PBE+U predicts that FeV2O3F6 (C2) has a magnetic moment per atom of 0.3 μB/atom.
PBE gives HfSi₅N₈ (Pm, no. 6) a crystallographic density Dx of 4.389 g cm⁻³, an average nearest-neighbor distance of 1.761 Å, a cell parameter a of 7.831 Å, a length of lattice vector b of 3.005 Å, a unit-cell edge length c of 7.873 Å and a ∠(a, c) of the conventional cell of 118.4 °.
PBE gives IrPtO4 (Cmmm) (+1% uniaxial strain along [100]) a longest O bond length in the first coordination shell of 2.036 Å and an avg. transverse strain εT of -0.176 %.
HSE06@PBE predicts that a two-dimensional crystal of thallous oxide (Tl₂O) (biaxial strain ε∥ = +1.5%) has a calculated direct band gap of 1.584 eV.
PBE predicts that SnWO5 (Pmn21) (-3% biaxial strain in the (001) plane) has a cell parameter a of 3.702 Å, a length of lattice vector b of 3.776 Å, a unit-cell edge length c of 14.19 Å, a crystallographic density Dx of 6.403 g cm⁻³, an average nearest-neighbor distance of 1.886 Å and a smallest first-neighbour distance of oxygen of 1.774 Å.
PET-OMat-S (machine-learned potential) predicts that In₂AlGaP₃As (Cm, no. 8) (remark: without LO-TO splitting) has a top zone-centre optical mode of 409 1/cm.
LDA predicts that K₆ZnS₄ (P6₃mc, no. 186) (-0.75% uniaxial deformation along [11-20]) has a CBM effective mass of 0.33 m₀.
RPBE predicts that SiSe2 (Ibam) (on the lattice of SiS2) has a directionally averaged hole effective mass (harmonic mean) of 1.065 m₀.
PBEsol predicts that ordered Ge₁.₅Si₁.₅N₄ (P-6, no. 174) (+2% uniaxial deformation along [0001]) has a directionally averaged hole effective mass (harmonic mean) of 1.224 m₀ and a uniaxial tensile stress (negative in compression) of 8.174 GPa.
PBE+D3(BJ) predicts that VPtTe₄ (P2/m, no. 10) (-0.75% uniaxial deformation along [001]) has a volume per atom of 25 A^3/atom.
PBE gives AuLi₇O₄ (R-3m, no. 166) (at a pressure of 16 GPa) a CBM effective mass of 1.03 m₀.
PBEsol gives CoPd (R-3m, no. 166) (+1% uniaxial deformation along [0001]) a magnetic moment per atom of 1.1 μB/atom. In the lab, unstrained CoPd (Fm-3m) shows a saturation moment per atom of 1.16 μB (extrapolated to 0 K and infinite field, magnetic induction).
PBE gives H₂PbMoO₆ (R-3, no. 148) (lattice parameters set to H₂SnMoO₆ values) an average nearest-neighbor distance of 1.531 Å and a mean Pb-site bond distance (CN = 6) of 2.172 Å.
rev-vdW-DF2 gives Fe₃SSe₂ (P4/nmm, no. 129) a magnetic moment per atom of 0.0 μB/atom.
PBEsol predicts that W₄N₃ (I4/mmm, no. 139) has an enthalpy of formation of -0.1 eV per atom.
GW (G0W0@PBE) predicts that BaCaTi2O6 (Pmm2) has a calculated direct band gap of 4.363 eV.